Calculated properties

| compound | symmetry | system | functional | remark | result | observed |
|---|---|---|---|---|---|---|
| FePtNi₂ | Pmma | (100) biaxial strain, ε = +3% | DFT-PBEsol | - | density of states N(E) averaged over approximately EF ± 0.2 eV 0.816 states/eV per atom; spin polarization around the Fermi energy -56.76 %; maximum local spin moment 3.014 μB; average of the two in-plane principal stresses (tension taken as positive) 11.68 GPa | - |
| Cr₃MnSe₄ | P2/m | - | DFT (LDA) | not the ground state | density of states N(E) averaged over approximately EF ± 0.2 eV 0.778 states/eV per atom; spin polarization around the Fermi energy 15.50 %; maximum local spin moment 3.469 μB | - |
| Zn₂AlSi | Fm-3m | at p = 12 GPa | DFT-r2SCAN | doubtful | density of states N(E) averaged over approximately EF ± 0.2 eV 0.385 states/eV per atom; ⟨vF⟩ 11.17 10⁵ m/s | - |
| BiSe | P21/c | - | PBE+D3(BJ) | - | density of states N(E) averaged over approximately EF ± 0.2 eV 0.377 states/eV per atom; relative energy vs. the P-3m1 polymorph 139.8 meV atom⁻¹ | - |
| Ni₃Fe | R-3m | +3% biaxial strain parallel to (0001), zero out-of-plane strain | DFT-PBEsol | - | density of states N(E) averaged over approximately EF ± 0.2 eV 1.273 states/eV per atom; ⟨vF⟩ 2.555 10⁵ m/s; spin polarization around the Fermi energy -71.85 %; maximum local spin moment 2.572 μB; strain-induced change in total energy 26.60 meV atom⁻¹; average of the two in-plane principal stresses (tension taken as positive) 12.69 GPa | unstrained Ni3Fe (Cu3Au type, Pm-3m): ordered moment 2.99 μB (for Fe, ordered state) |
| Na2CrFeF6 | C2/m | - | DFT-r2SCAN | - | density of states N(E) averaged over approximately EF ± 0.2 eV 0.322 states/eV per atom; spin polarization around the Fermi energy -18.29 %; maximum local spin moment 3.416 μB | - |
| V₂W₂CN₃ | Pmm2 | (001) biaxial strain, ε = +2% | WC | - | density of states N(E) averaged over approximately EF ± 0.2 eV 0.307 states/eV per atom | - |
| CoAgO₄ | Amm2 | - | TPSS | - | density of states N(E) averaged over approximately EF ± 0.2 eV 0.620 states/eV per atom | - |
| hexagonal close-packed elemental ruthenium | - | - | DFT-PBEsol | - | density of states N(E) averaged over approximately EF ± 0.2 eV 0.783 states/eV per atom | - |
| Ag₅CuGe₂ | Pmm2 | - | PW91 | - | density of states N(E) averaged over approximately EF ± 0.2 eV 0.274 states/eV per atom | - |
| RhAuPb₄ | I422 | - | SCAN | - | density of states N(E) averaged over approximately EF ± 0.2 eV 0.524 states/eV per atom | - |
| Nb₂W₃C₂N₃ | Pm | - | TPSS | - | density of states N(E) averaged over approximately EF ± 0.2 eV 0.189 states/eV per atom | - |